Calculated properties

Interstitial W in wurtzite GaN (space group P63mc) (charge +2, spin 1, about Cs symmetry, nucleus: Ga with 4 N at 1.89 to 2.05 Å and 1 Ga at 2.62 Å, 3.25 Å from the atom with the most spin, mean of 2 alike) was studied in DD-PBE0 on HSE06 geometries, where its ⁶⁹Ga quadrupolar coupling constant CQ equals -28.6 MHz and its net spin within the atom's Voronoi cell equals 0.006 electrons.